1. glassy SnO2-Ga2O3-ZnO-Al2O3 (27.3 mol% ZnO, 13.7 mol% Ga2O3 and 10.6 mol% Al2O3, balance SnO2): r2SCAN+rVV10 (remark: a learned potential made the glass) amorphous limit of thermal conductivity (Cahill–Pohl) at room temperature 1.0 W/(m·K), glass-limit thermal conductivity from Cahill's formula for T ≫ Θ_D 1.2 W/(m·K), longitudinal sound velocity 5.52 km s⁻¹, S-wave velocity 2.89 km s⁻¹
2. glassy SiO2-Al2O3-TiO2-B2O3 (13.5 mol% TiO2, 7.9 mol% Al2O3 and 4.5 mol% B2O3, balance SiO2): r2SCAN+rVV10 (remark: a learned potential made the glass) amorphous limit of thermal conductivity (Cahill–Pohl) at room temperature 1.1 W/(m·K), glass-limit thermal conductivity from Cahill's formula for T ≫ Θ_D 1.2 W/(m·K), longitudinal sound velocity 5.69 km s⁻¹, S-wave velocity 3.39 km s⁻¹
3. amorphous In62Al38 oxide: r2SCAN+rVV10 (remark: a learned potential made the glass) amorphous limit of thermal conductivity (Cahill–Pohl) at room temperature 1.0 W/(m·K), glass-limit thermal conductivity from Cahill's formula for T ≫ Θ_D 1.1 W/(m·K), longitudinal sound velocity 5.39 km s⁻¹, S-wave velocity 2.80 km s⁻¹
4. glassy Zn0.63Sn0.26In0.11O1.315: r2SCAN+rVV10 (remark: a learned potential made the glass) amorphous limit of thermal conductivity (Cahill–Pohl) at room temperature 0.94 W/(m·K), glass-limit thermal conductivity from Cahill's formula for T ≫ Θ_D 1.1 W/(m·K), longitudinal sound velocity 5.10 km s⁻¹, S-wave velocity 2.54 km s⁻¹